First-principles data

the reaction Mo(CO)6* → Mo(CO)5* + CO* on Mo(110) precovered with 4.6 CO per nm², 1.75 nm² cell
functional: harmonic transition-state theory on r²SCAN+rVV10//rev-vdW-DF2
remark: the same calculation in rev-vdW-DF2 missed its lab check on clean surfaces' barriers; the barrier may be too high, as the path starts above the reactants' lowest state; may be too fast, as any rise to the separated fragments isn't counted
log10 of the forward rate constant in s⁻¹ at 200 °C: 8.3
log10 of the forward rate constant in s⁻¹ at 300 °C: 9.1
log10 of the forward rate constant in s⁻¹ at 400 °C: 9.6
log10 of the reactive sticking coefficient at 300 °C, neglecting site blocking by the layer: 0.0

3C-SiC, In substituting for C (InC), charge +2, 3 unpaired electrons, no free-carrier scattering
functional: HSE06 (partly with r²SCAN force constants) + T-matrix and Boltzmann transport
remark: the same calculation in r2SCAN missed its lab check on dopants that give free carriers; the defect's scattering is probably a little low; leaves out scattering by the defect's spin or reorientation; may not be converged in the phonon mesh; from a small supercell, whose images affect the defect strongly
κ_lat(300 K) at a defect concentration of 1×10¹⁷ cm⁻³: 538 W m⁻¹ K⁻¹
κ_L at 300 K with 1 × 10¹⁸ defects/cm³: 519 W m⁻¹ K⁻¹
κ_L at 300 K with 1 × 10¹⁹ defects/cm³: 413 W m⁻¹ K⁻¹
lattice thermal conductivity (LTC) with 1 × 10^20 defects/cm^3 at T = 300 K: 182 W m⁻¹ K⁻¹